DFT results

Task: estimate the LAK ΔSCF on r2SCAN geometries result for an In atom (neighbours O at 2.04, 2.13, 2.22, 2.43 and 2.60 Å; H at 1.79 Å; nearest metal Ga at 3.14 Å; 1.79 Å from the defect) at interstitial H (charge -1; as H on metal; nearest metals In at 1.8 Å, Ga at 1.9 Å, Ga at 2.3 Å, In at 2.6 Å and Ga at 3.7 Å) in amorphous oxide with a metal composition of In:Ga:Zn = 3:2:1 (remark: not checked against measurements; a learned potential made the glass; usually not the lowest form at this charge; includes a lasting rearrangement of the glass; without the cell's charged background, about 0.2 eV higher per unit of positive charge).
Answer: core-level In 3d binding-energy shift (relative to its element's mean in the defect-free film) 0.25 eV

Q: What does HSE06 ΔSCF on r2SCAN geometries give for an In atom (with a share of the trapped electrons; neighbours O at 2.08, 2.11 and 2.14 Å; nearest metal In at 2.76 Å; 1.56 Å from the defect) at an O vacancy with one H 3.6 Å away (charge -1; as H on metal; the missing O was bonded to 2 In and 1 Zn; the metals nearest to the vacant site are In at 1.6 Å, In at 2.1 Å, In at 2.2 Å, Zn at 2.6 Å and Zn at 3.1 Å) in amorphous oxide with a metal composition of In:Ga:Zn = 3:1:1 (remark: not checked against measurements; a learned potential made the glass; it may ionize in a larger cell; metals trap two of the electrons, and in HSE06 such forms are almost never as stable as charge +1; without the cell's charged background, about 0.2 eV higher per unit of positive charge)?
A: The core-level In 3d binding-energy shift (relative to its element's mean in the defect-free film) is -0.65 eV.

Task: estimate the LAK ΔSCF on r2SCAN geometries result for an In atom (neighbours O at 2.09, 2.12, 2.13, 2.18 and 2.21 Å; nearest metal Ga at 3.02 Å) in amorphous In-Ga oxide (In:Ga = 2:1) (defect-free, quenched sample 7) (remark: not checked against measurements; a learned potential made the glass).
Answer: core-level In 3d binding-energy shift (relative to its element's mean in the defect-free film) 0.14 eV

Task: estimate the HSE06 ΔSCF on r2SCAN geometries result for substitutional tantalum on the indium site (Ta(In)) in zinc-blende indium phosphide [F-43m, no. 216] (charge +2, atom: In with 4 P at 2.54 to 2.66 Å, 4.2 Å from the defect) (remark: such values missed their lab check, which had only other elements; one k-point can split like atoms by about 0.3 eV).
Answer: core-level In 3d binding-energy shift (relative to the perfect crystal) 0.56 eV

Q: What does LAK ΔSCF on r2SCAN geometries give for an In atom (with a share of the trapped electrons; neighbours O at 2.10, 2.13, 2.16 and 2.24 Å; nearest metal In at 2.83 Å; 2.65 Å from the defect) at interstitial H (charge -1; as a hydroxyl; nearest metals Zn at 2.4 Å, In at 2.7 Å, In at 2.8 Å, In at 2.8 Å and Ga at 3.4 Å) in amorphous oxide with a metal composition of In:Ga:Zn = 4:2:3 (remark: not checked against measurements; a learned potential made the glass; it may ionize in a larger cell; metals trap two of the electrons, and in HSE06 such forms are almost never as stable as charge +1; includes a lasting rearrangement of the glass; without the cell's charged background, about 0.2 eV higher per unit of positive charge)?
A: The core-level In 3d binding-energy shift (relative to its element's mean in the defect-free film) is -0.15 eV.

Task: estimate the HSE06 ΔSCF on r2SCAN geometries result for an In atom (neighbours O at 2.04, 2.04, 2.06 and 2.06 Å; nearest metal Ga at 3.16 Å; 2.24 Å from the defect) at an O vacancy (charge +2; the missing O was bonded to 2 In and 2 Zn; nearest metals Zn at 2.2 Å, In at 2.2 Å, Zn at 2.6 Å, In at 2.6 Å and Ga at 3.3 Å) in amorphous In-Ga-Zn oxide (In:Ga:Zn = 5:1:6) (remark: not checked against measurements; a learned potential made the glass; without the cell's charged background, about 0.2 eV higher per unit of positive charge).
Answer: core-level In 3d binding-energy shift (relative to its element's mean in the defect-free film) 0.76 eV

Q: What does r2SCAN ΔSCF give for an In atom (neighbours O at 2.01, 2.03, 2.07 and 2.11 Å; nearest metal Zn at 2.96 Å) in amorphous oxide with a metal composition of In:Ga:Zn = 1:3:6 (sample 7, generated by quenching, no defect introduced) (remark: not checked against measurements; a learned potential made the glass)?
A: The core-level In 3d binding-energy shift (relative to its element's mean in the defect-free film) is 0.34 eV.

Q: What does HSE06 ΔSCF on r2SCAN geometries give for a metal with a share of the trapped electrons at an O vacancy holding one H (charge -1; with two electrons trapped on metals) in amorphous InGaO_x (In/Ga = 1/2) (remark: not checked against measurements; a learned potential made the glass; without the cell's charged background, about 0.2 eV higher per unit of positive charge; some sites may ionize in a larger cell; some sites aren't minima in HSE06; some sites include a lasting rearrangement of the glass; most sites are probably less stable than at charge +1)?
A: The core-level In 3d binding-energy shift (relative to its element's mean in the defect-free film, mean over 28 sites where that is In) is -0.54 eV, the core-level In 3d binding-energy shift (relative to its element's mean in the defect-free film, lowest of 28 sites where that is In) is -1.21 eV, the core-level In 3d binding-energy shift (relative to its element's mean in the defect-free film, highest of 28 sites where that is In) is 0.05 eV, the core-level In 3d binding-energy shift (relative to its element's mean in the defect-free film, mean over the 5 sites where it's bonded to 3 O) is -0.60 eV, the core-level In 3d binding-energy shift (relative to its element's mean in the defect-free film, mean over the 13 sites where it's bonded to 4 O) is -0.51 eV and the core-level In 3d binding-energy shift (relative to its element's mean in the defect-free film, mean over the 6 sites where it's bonded to 5 O) is -0.57 eV.

Task: estimate the LAK ΔSCF on r2SCAN geometries result for an In atom (with a share of the trapped electrons; neighbours O at 2.10, 2.17, 2.25 and 2.38 Å; nearest metal In at 2.81 Å; 2.42 Å from the defect) at an O vacancy holding one H (charge -1; as H on metal; the missing O was bonded to 1 In, 1 Ga and 2 Zn; nearest metals Ga at 1.9 Å, Zn at 2.1 Å, In at 2.4 Å, Zn at 2.6 Å and In at 3.3 Å) in amorphous oxide with a metal composition of In:Ga:Zn = 1:1:4 (remark: not checked against measurements; a learned potential made the glass; it may ionize in a larger cell; metals trap two of the electrons, and in HSE06 such forms are almost never as stable as charge +1; without the cell's charged background, about 0.2 eV higher per unit of positive charge).
Answer: core-level In 3d binding-energy shift (relative to its element's mean in the defect-free film) -0.83 eV

Task: estimate the LAK ΔSCF on r2SCAN geometries result for an In atom (with a share of the trapped electrons; neighbours O at 2.15, 2.22 and 2.33 Å; nearest metal Zn at 3.01 Å; 2.03 Å from the defect) at an O vacancy with one H 4.0 Å away (charge -1; as H on metal; the missing O was bonded to 2 In and 1 Ga; the metals nearest to the vacant site are Zn at 1.7 Å, In at 2.0 Å, In at 2.5 Å, Zn at 3.0 Å and Ga at 3.5 Å) in amorphous InGaZnO4 cooled from the melt at 270 K/ps (remark: not checked against measurements; a learned potential made the glass; it may ionize in a larger cell; metals trap two of the electrons, and in HSE06 such forms are almost never as stable as charge +1; without the cell's charged background, about 0.2 eV higher per unit of positive charge).
Answer: core-level In 3d binding-energy shift (relative to its element's mean in the defect-free film) -1.00 eV

Task: estimate the r2SCAN ΔSCF result for the indium–zirconium complex (In(Ga)–Zr(Ga)) in monoclinic gallium oxide (charge +1, on the Ga site with 6 O at 1.94 to 2.07 Å, atom: In with 6 O at 2.06 to 2.23 Å, part of the defect) (remark: such values missed their lab check, which had only other elements).
Answer: core-level In 3d binding-energy shift (relative to In on Ga's site at charge 0) 0.41 eV, initial-state part of the In 3d shift (relative to In on Ga's site at charge 0) 0.42 eV and final-state (screening) part of the In 3d shift (relative to In on Ga's site at charge 0) -0.01 eV

Task: estimate the r2SCAN ΔSCF on HSE06 geometries result for an In atom (bonded to 5 O at 2.08 to 2.26 Å; 5.6 Å from the defect's centre; 1.1 Å into the amorphous InGaZnO4 from the interface) at an O vacancy with added H (charge +3; 0.4 Å into the amorphous InGaZnO4 from the interface) in a stack of amorphous Al2O3 on an amorphous InGaZnO4 substrate (remark: atoms' shifts narrowly missed their lab check; one small model of the interface; includes a wider rearrangement of the stack; an unsure alignment; atoms move off their sites; the passivant doesn't stay bonded at the defect).
Answer: core-level In 3d binding-energy shift (relative to the mean line inside the amorphous InGaZnO4 without the defect) 0.62 eV

Task: estimate the HSE06 ΔSCF on r2SCAN geometries result for the nearest metal to an H on metal at interstitial H (charge -1) in amorphous oxide with a metal composition of In:Ga:Zn = 2:1:2 (remark: not checked against measurements; a learned potential made the glass; without the cell's charged background, about 0.2 eV higher per unit of positive charge; some sites aren't minima in HSE06; some sites include a lasting rearrangement of the glass; most sites probably have a lower form).
Answer: core-level In 3d binding-energy shift (relative to its element's mean in the defect-free film, mean over 7 sites where that is In) -0.10 eV, core-level In 3d binding-energy shift (relative to its element's mean in the defect-free film, lowest of 7 sites where that is In) -0.48 eV, core-level In 3d binding-energy shift (relative to its element's mean in the defect-free film, highest of 7 sites where that is In) 0.16 eV, core-level In 3d binding-energy shift (relative to its element's mean in the defect-free film, mean over the 3 sites where it's bonded to 4 O and 1 H) -0.13 eV and core-level In 3d binding-energy shift (relative to its element's mean in the defect-free film, mean over the 3 sites where it's bonded to 5 O and 1 H) -0.15 eV

Task: estimate the r2SCAN ΔSCF result for an In atom (neighbours O at 2.11, 2.24, 2.24, 2.33 and 2.38 Å; H at 1.76 Å; nearest metal Zn at 3.13 Å; 1.76 Å from the defect) at interstitial H (charge -1; as H on metal; nearest metals In at 1.8 Å, Zn at 2.7 Å, In at 2.9 Å, In at 3.3 Å and Ga at 3.3 Å) in amorphous In-Ga-Zn oxide (In:Ga:Zn = 10:1:1) (remark: not checked against measurements; a learned potential made the glass; the structure isn't a minimum in HSE06; usually not the lowest form at this charge; without the cell's charged background, about 0.2 eV higher per unit of positive charge).
Answer: core-level In 3d binding-energy shift (relative to its element's mean in the defect-free film) 0.01 eV

Q: What does r2SCAN ΔSCF on HSE06 geometries give for an In atom (bonded to 5 O at 2.05 to 2.32 Å; 2.2 Å from the defect's centre; 3.8 Å into the amorphous In3GaZn2O8 from the interface) at an O vacancy with added 2 H (charge +4; 2.1 Å into the amorphous In3GaZn2O8 from the interface) in a stack of amorphous HfO2 on an amorphous In3GaZn2O8 substrate (remark: atoms' shifts narrowly missed their lab check; one small model of the interface; includes a wider rearrangement of the stack; the passivant doesn't stay bonded at the defect)?
A: The core-level In 3d binding-energy shift (relative to the same atom without the defect) is 1.28 eV.

Q: What does HSE06 ΔSCF on r2SCAN geometries give for an In atom (with a share of the trapped electrons; neighbours O at 2.16, 2.18, 2.19 and 2.38 Å; nearest metal In at 2.86 Å; 2.07 Å from the defect) at an O vacancy with one H 3.1 Å away (charge -1; as H on metal; the missing O was bonded to 1 In, 1 Ga and 2 Zn; the metals nearest to the vacant site are In at 1.7 Å, In at 2.1 Å, Zn at 2.2 Å, Ga at 2.7 Å and Zn at 3.2 Å) in amorphous oxide with a metal composition of In:Ga:Zn = 1:1:2 (remark: not checked against measurements; a learned potential made the glass; metals trap two of the electrons, and in HSE06 such forms are almost never as stable as charge +1; includes a lasting rearrangement of the glass; without the cell's charged background, about 0.2 eV higher per unit of positive charge)?
A: The core-level In 3d binding-energy shift (relative to its element's mean in the defect-free film) is -0.40 eV.